Simulation summary

compound; space group; case; functional; remark; result
ferroelectric lithium tantalate; R3c, rhombohedral; substitutional Y impurity at the Li site (YLi); r2SCAN with HSE06 band edges; a further charge may be stable; "highest stable charge state 2 e; lowest stable charge state 1 e"
the reaction Ti(NH3)CpCl2* → TiCpCl2* + NH3* on N/Ti-terminated TiN(100); -; -; RPBE//rev-vdW-DF2; this method puts whole depositions too far uphill; energy of reaction with all species adsorbed separately -0.98 eV
gas-phase DEA channel Bi(NH2)3 + e⁻ → Bi(NH2)2⁻ + NH2; -; -; B2GP-PLYP-D3(BJ)//ωB97X-D3(BJ); not checked against measurements; Eth (thermochemical, 0 K) 1.38 eV
electron-impact ion-pair formation from gas-phase Hf(SH)4 yielding Hf(SH)3⁺ and SH⁻; -; -; r2SCAN-D4//ωB97X-D3(BJ); not checked against measurements; Eth (thermochemical, 0 K) 8.83 eV
the reaction SiHN(CH3)2* → N(CH3)2* + SiH* on Si-terminated HfSi(210) (axes b < c < a); -; -; r2SCAN+rVV10//rev-vdW-DF2; the same calculation in rev-vdW-DF2 missed its lab check; intrinsic activation energy of the surface step, from the adsorbed reactant 1.11 eV
amorphous In-Ga-Zn-O (In:Ga:Zn = 4:1:1); -; "O atom (bonded to 2 In and 2 Ga; 3.10 Å from the defect) at interstitial H (charge -1; as a hydroxyl; nearest metals In at 2.4 Å, In at 2.5 Å, In at 2.8 Å, In at 2.9 Å and In at 2.9 Å)"; DFT (r2SCAN); "not checked against measurements; a learned potential made the glass; it may ionize in a larger cell; metals trap two of the electrons, and in HSE06 such forms are almost never as stable as charge +1; includes a lasting rearrangement of the glass; without the cell's charged background, about 0.2 eV higher per unit of positive charge; with the core hole its sign may differ"; "O 1s binding energy shift in the initial-state approximation, relative to the O mean in the pristine film 0.61 eV; O 1s binding energy shift in the initial-state approximation, relative to the same atom without the defect 0.18 eV"
the Al vacancy on Al/Li-terminated L12 Al3Li(110); -; top atoms shifted to the lowest form found in the cut's own cell; PBEsol + transition-state theory with r2SCAN vibrations; "the same calculation in r2SCAN missed its lab check on pure metals' adatoms; this form of the face wouldn't be stable in equilibrium"; log₁₀(D∥ / cm² s⁻¹) of the defect at 300 °C, parallel to [001] -9.0
formation of trigonal bipyramidal [MoO2F(OH)(H2O)] (singlet) from distorted octahedral [MoO2F(OH)(H2O)2] (singlet) in water; -; balanced by liquid water; ωB97M-V/SMD//B3LYP-D4 with no outer waters; not checked against measurements; change in standard Gibbs free energy at 25 °C 7.9 kJ/mol
YHg; Pm-3m, cubic; r2SCAN structure; PBEsol + Boltzmann transport with a constant relaxation time; "the same calculation in r2SCAN missed its lab check on Hall coefficients for a constant mean free path; the mean Hall coefficient's sign depends on the scattering that is assumed"; 295 K ordinary Hall coeff. (low field, − for electrons, + for holes) -1.16 ×10⁻¹⁰ m³/C
an adlayer of Cp on Si-terminated C49-TiSi2(021) (axes a < c < b); -; 1.9 nm² cell; rev-vdW-DF2; not checked against measurements; "average formation energy per adsorbate with respect to CH4 and H2 gases, 0.5 adsorbates/nm² 5.28 eV; average formation energy per adsorbate with respect to CH4 and H2 gases, 1.1 adsorbates/nm² 5.28 eV; average formation energy per adsorbate with respect to CH4 and H2 gases, 1.6 adsorbates/nm² 5.31 eV; average formation energy per adsorbate with respect to CH4 and H2 gases, 2.1 adsorbates/nm² 5.39 eV; average formation energy per adsorbate with respect to CH4 and H2 gases, 2.6 adsorbates/nm² 5.45 eV; average formation energy per adsorbate with respect to CH4 and H2 gases, 3.2 adsorbates/nm² 5.47 eV"
the reaction CH3N* → CH2N* + H* on Mo(110); -; -; harmonic transition-state theory on r2SCAN+rVV10//rev-vdW-DF2; the same calculation in rev-vdW-DF2 missed its lab check on barriers; "log10(kf/s⁻¹) at 200 °C 8.4; log10(kf/s⁻¹) at 300 °C 9.0; log10(kf/s⁻¹) at 400 °C 9.5; log10 of the reverse rate constant in s⁻¹ at 300 °C, per site at unit coverages 6.9"
bare Cu(100); -; ordered monolayer of the phosphonic acid C12H11O3P (R-PO(OH)2 → RPO3H* + ½ H2, R = biphenyl-4-yl); BEEF-vdW on rev-vdW-DF2 geometries; "not checked against measurements; a small difference, which magnifies errors"; differential reaction energy per molecule from 3.94 to 4.51 molecules/nm² (negative = favorable) -0.3 eV
SiH2Cl2 adsorbed on the clean, buckled-dimer Si(100)-p(2×2) surface; -; coverage 0.85 per nm², intact; r2SCAN+rVV10; at best metastable, as a reacted form is lower in r2SCAN+rVV10; "sum of the net atomic Bader charges over the adsorbate 0.00 e; adsorption-induced change in vacuum level, ΔE_vac -0.31 eV"
TaSi2; P6222; Mg migration by the vacancy mechanism, on Si's site, paired with a vacancy of Si; DFT (r2SCAN); "not checked against measurements; activation energies built on it missed their lab check"; "diffusion barrier along [001] 1.03 eV; upper bound on the 3D migration barrier 1.43 eV; energy of the highest solute–vacancy exchange transition state above the lowest-energy solute–vacancy pair 0.51 eV"
RuO(OH)(a) → RuO2(a) + H(a) on the (110) face of CsCl-prototype RuSi terminated by both Ru and Si; -; -; r2SCAN+rVV10//rev-vdW-DF2; the same calculation in rev-vdW-DF2 missed its lab check; intrinsic activation energy of the surface step, from the adsorbed reactant 1.37 eV
non-crystalline HfO2 layer over a non-crystalline SiO2 underlayer; -; "O vacancy (charge -2; 3.1 Å into the amorphous SiO2 from the interface; nearest its centre are Si at 1.6 Å, Si at 1.8 Å and O at 2.2 Å) in a stack"; PBEsol on HSE06 geometries; "atoms' shifts narrowly missed their lab check; one small model of the interface"; "defect-induced Si 2p BE shift in the initial-state approximation (one atom, 1.6 Å from the defect center) -2.47 eV; defect-induced Si 2p BE shift in the initial-state approximation (one atom, 1.8 Å from the defect center) -3.10 eV; defect-induced O 1s BE shift in the initial-state approximation (one atom, 2.2 Å from the defect center) -1.82 eV; defect-induced O 1s BE shift in the initial-state approximation (one atom, 2.6 Å from the defect center) -1.24 eV; initial-state O 1s core-level shift (CLS) in binding energy due to the defect for a single atom at 2.7 Å from its centre (lower in value of 2 inequivalent sites there) -1.75 eV; initial-state ΔBE(O 1s) due to the defect (single atom, higher ΔBE of 2 site types 2.7 Å from defect center) -0.86 eV"
AbBcA BaCcB structure of bilayer α-In2Se3 with octahedral sides in and tetrahedral sides out; -; sites lettered from the bottom, anions in capitals, in an applied vertical field D/ε0, positive upward, atoms held fixed; DFT-LDA; not checked against measurements; calculated energy band gap for an external field strength of 2 V/nm 0.464 eV
Hf(NEtMe)4 adsorbed on β-Si3N4(0001) with 6.0 OH and 6.0 NH per nm²; -; coverage 0.67 per nm², intact; HSE06-D3//r2SCAN+rVV10; "not checked against measurements; the surface is metastable, as it has a lower form; at best metastable, as a reacted form is lower in r2SCAN+rVV10"; adsorption energy (negative if bound) -1.10 eV
clean Si0.75Ge0.25(001)-2×1; -; "band of the rock of GeH3 bonded to Si (mixed with the motion of the slab's own bonds; 2 modes per cell) at the reacting site after the step GeH4(g) → GeH3* + H* (at the two atoms of one dimer (bare Si and bare Si)), 2.4 nm² cell"; r2SCAN+rVV10; the product may have lower forms; relative contribution of the named vibration to the band 71 %
interstitial C at the metastable form of the coincidence interface of C54 TiSi2(001) with N-terminated wurtzite AlN(000-1); -; most stable interstitial site, one solute atom per 0.79 nm², matched at 4:9 surface cells, rotated by 0.1°, AlN strained by 2.5% and 1.9%, with a the shortest axis and c the longest; DFT (r2SCAN); "not checked against measurements; an idealized interface, with no sites tried inside the AlN; the clean interface may be only metastable"; ΔE_seg (bulk interstitial reference in TiSi2, negative = segregation favored) -2.05 eV
W-doped β-Ga2O3 (C2/m, 8.33% of Ga sites substituted, 3.2×10²¹ cm⁻³); -; periodic array of neutral dopants, site beside 6 O, at the undoped r2SCAN lattice, site symmetry m, no spin-orbit coupling; DFT (r2SCAN); "not checked against measurements; dopant states pin the Fermi level, so the carrier count is an estimate"; "mean energy of the minority-spin W d level in the conduction band (above the valence band edge) 6.02 eV; bottom of the minority-spin W d level in the conduction band (above the valence band edge) 5.57 eV; top of the minority-spin W d level in the conduction band (above the valence band edge) 6.51 eV; minority-spin W d-level occupancy in the CB 0.0 %; share on W of the minority-spin W d level in the conduction band 65 %"
amorphous SiO2 film surface with an areal OH density of 4.1/nm²; -; "bis(cyclopentadienyl)dimethylhafnium adsorbed on a full inhibitor layer of butylphosphonic acid (bound by BuPO3H2 + OH* → PC4H10O3* + H2O; 3.4 per nm²), less one molecule per cell,, 1.45 nm² cell"; r2SCAN+rVV10; "not checked against measurements; one patch of a glass that a learned potential made; the slab has a lower form"; adsorption energy for molecular (undissociated) adsorption, negative if favorable -0.80 eV
aqueous [Ta(C6H5O7)(OH)3]⁻; -; "distorted octahedral, singlet, ligand bound by 1 alcohol O and 2 carboxyl O, protonated at carboxyl O; ligand, in any protonation state: citrate"; B3LYP-D4/C-PCM with no outer waters; -; "length of the O–H bond to the most positive H atom 0.969 Å; zero point energy EZP 411.1 kJ/mol; number of atoms coordinated to Ta 6"
hydrogenated amorphous silicon carbide (a-SiC:H, 42 at.% H, Si40C44H60 cell); -; reaction Si-H + HCl → Si-Cl + H2 of one molecule with one Si-H bond, lowest found in a search over such bonds; r2SCAN on r2SCAN+rVV10 geometries; "barely checked against measurements; the glass is a bond-switching model; probably about 0.2 eV too low, to judge by coupled cluster on molecules"; ETS (vs. free gas + empty glass) 0.99 eV